First-principles data

Calculations on the Ru(acac)2(CO)2* → Ru(CH3C(O)CHC(CH2)O)(acac)(CO)2* + H* step on Ru(0001) with 5.7 NH per 100 Å² preadsorbed (1.59 nm² cell, acac: acetylacetonate) with harmonic transition-state theory on r2SCAN+rVV10//rev-vdW-DF2 (remark: the same calculation in rev-vdW-DF2 missed its lab check on clean surfaces' barriers; any barrier to entering the layer is left out; may be too fast, as any rise to the separated fragments isn't counted) yield a log10(reaction probability per collision from the gas) at 300 °C, site blocking by the layer ignored of 0.0.